Calculated properties

When the gas-phase dissociation GeMe2Cl → GeMeCl + CH3 is calculated with PBE0-D3(BJ)//ωB97X-D3(BJ) (remark: not checked against measurements), the BDE(0 K) is 1.77 eV. We ran B2GP-PLYP-D3(BJ)//ωB97X-D3(BJ) on the gas-phase dissociation Se(CF3) → Se + CF3 (remark: not checked against measurements) and found that its BDE(0 K) is 2.52 eV. When the gas-phase dissociation SnPhCl3 → SnCl3 + Ph is calculated with PBE0-D3(BJ)//ωB97X-D3(BJ) (remark: not checked against measurements), the BDE(0 K) is 3.15 eV. We ran B2GP-PLYP-D3(BJ)//ωB97X-D3(BJ) on the reaction ReOF$_4$(g) → ReF$_4$(g) + O(g) (remark: not checked against measurements) and found that its BDE(0 K) is 6.51 eV. When the gas-phase dissociation Zr(NHMe)(OMe)3 → Zr(OMe)3 + NHMe is calculated with r²SCAN-D4//ωB97X-D3(BJ) (remark: not checked against measurements), the BDE(0 K) is 3.63 eV. When the gas-phase dissociation BCl2(OSiMe3) → BCl2 + OSiMe3 is calculated with PBE0-D3(BJ)//ωB97X-D3(BJ) (remark: not checked against measurements), the BDE(0 K) is 6.30 eV. We ran r²SCAN-D4//ωB97X-D3(BJ) on the gas-phase dissociation C6F14 → n-C3F7 + n-C3F7 (parent molecule: perfluorohexane) (remark: not checked against measurements) and found that its BDE(0 K) is 3.25 eV. We ran B2GP-PLYP-D3(BJ)//ωB97X-D3(BJ) on the gas-phase dissociation ZnEt2(OMe2) → ZnEt2 + Me2O (remark: not checked against measurements) and found that its BDE(0 K) is 0.29 eV. When the gas-phase dissociation Si(OH)(OMe)3 → Si(OH)(OMe)2 + OCH3 is calculated with r²SCAN-D4//ωB97X-D3(BJ) (remark: not checked against measurements), the BDE(0 K) is 4.95 eV. When the gas-phase dissociation GeH(OMe) → GeH + OCH3 is calculated with r²SCAN-D4//ωB97X-D3(BJ) (remark: not checked against measurements), the BDE(0 K) is 3.62 eV. We ran r²SCAN-D4//ωB97X-D3(BJ) on the gas-phase dissociation SeH(tBu) → SeH + tBu (remark: not checked against measurements) and found that its BDE(0 K) is 2.29 eV. When the reaction BiCl$_2$(g) → BiCl(g) + Cl(g) is calculated with PBE0-D3(BJ)//ωB97X-D3(BJ) (remark: not checked against measurements), the BDE(0 K) is 2.78 eV. We ran PBE0-D3(BJ)//ωB97X-D3(BJ) on the gas-phase dissociation GaCl2(dmp) → GaCl(dmp) + Cl (dmp: 3-dimethylaminopropyl) (remark: not checked against measurements) and found that its BDE(0 K) is 4.62 eV. When the gas-phase dissociation Ga(NMe2)2 → Ga(NMe2) + NMe2 is calculated with CCSD(T)//ωB97X-D3(BJ) (remark: not checked against measurements), the BDE(0 K) is 1.10 eV. We ran PBE0-D3(BJ)//ωB97X-D3(BJ) on the gas-phase dissociation FeCpCl(CO)2 → FeCl(CO)2 + Cp (remark: not checked against measurements; a ground state's spin is unsure) and found that its BDE(0 K) is 2.47 eV. We ran ωB97M-V//ωB97X-D3(BJ) on the reaction AlH(SiH$_3$)(g) → AlH(g) + SiH$_3$(g) (remark: not checked against measurements) and found that its BDE(0 K) is 1.39 eV. We ran ωB97M-V//ωB97X-D3(BJ) on the gas-phase dissociation GaMeBr2 → GaBr2 + CH3 (remark: not checked against measurements) and found that its BDE(0 K) is 3.11 eV. When the gas-phase dissociation HNMe2 → NHMe + CH3 (parent molecule: dimethylamine) is calculated with r²SCAN-D4//ωB97X-D3(BJ) (remark: not checked against measurements), the BDE(0 K) is 3.05 eV. When the reaction CF$_3$OO(g) → CF$_3$(g) + O$_2$(g) (parent molecule: trifluoromethylperoxyl radical) is calculated with PBE0-D3(BJ)//ωB97X-D3(BJ) (remark: not checked against measurements), the BDE(0 K) is 1.51 eV. We ran r²SCAN-D4//ωB97X-D3(BJ) on the reaction MoF$_2$Cl$_4$(g) → MoF$_2$Cl$_3$(g) + Cl(g) (remark: not checked against measurements) and found that its BDE(0 K) is 1.91 eV. We ran ωB97M-V//ωB97X-D3(BJ) on the reaction Zr(SiH$_3$)$_4$(g) → Zr(SiH$_3$)$_3$(g) + SiH$_3$(g) (remark: not checked against measurements) and found that its BDE(0 K) is 2.29 eV. We ran r²SCAN-D4//ωB97X-D3(BJ) on the gas-phase dissociation BMe2(NHMe) → BMe2 + NHMe (remark: not checked against measurements) and found that its BDE(0 K) is 5.21 eV. When the reaction BF$_2$(OH)(g) → BF(OH)(g) + F(g) is calculated with ωB97M-V//ωB97X-D3(BJ) (remark: not checked against measurements), the BDE(0 K) is 7.29 eV. We ran B2GP-PLYP-D3(BJ)//ωB97X-D3(BJ) on the gas-phase dissociation TiCl3(OPh) → TiCl2(OPh) + Cl (remark: not checked against measurements) and found that its BDE(0 K) is 4.12 eV. We ran CCSD(T)//ωB97X-D3(BJ) on the gas-phase dissociation MeSH → CH2SH + H (parent molecule: methanethiol) (remark: not checked against measurements) and found that its BDE(0 K) is 4.03 eV. When the gas-phase dissociation Te(NMe2)(OH) → Te(OH) + NMe2 is calculated with r²SCAN-D4//ωB97X-D3(BJ) (remark: not checked against measurements), the BDE(0 K) is 1.77 eV. When the reaction C$_2$F$_5$Br(g) → CF$_2$Br(g) + CF$_3$(g) (parent molecule: bromopentafluoroethane) is calculated with ωB97M-V//ωB97X-D3(BJ) (remark: not checked against measurements), the BDE(0 K) is 4.00 eV. We ran CCSD(T)//ωB97X-D3(BJ) on the gas-phase dissociation SiHClI → SiHCl + I (remark: not checked against measurements) and found that its BDE(0 K) is 1.81 eV. We ran ωB97M-V//ωB97X-D3(BJ) on the reaction SbI$_3$(g) → SbI$_2$(g) + I(g) (remark: not checked against measurements) and found that its BDE(0 K) is 1.92 eV. We ran r²SCAN-D4//ωB97X-D3(BJ) on the gas-phase dissociation Htfac → tfac + H (parent molecule: trifluoroacetylacetone (enol), tfac: the neutral radical of the trifluoroacetylacetonato ligand) (remark: not checked against measurements) and found that its BDE(0 K) is 3.97 eV. When the gas-phase dissociation Si(GeH3)F3 → Si(GeH3)F2 + F is calculated with CCSD(T)//ωB97X-D3(BJ) (remark: not checked against measurements), the BDE(0 K) is 6.89 eV. We ran r²SCAN-D4//ωB97X-D3(BJ) on the reaction TiCl$_2$Br(g) → TiClBr(g) + Cl(g) (remark: not checked against measurements) and found that its BDE(0 K) is 4.67 eV.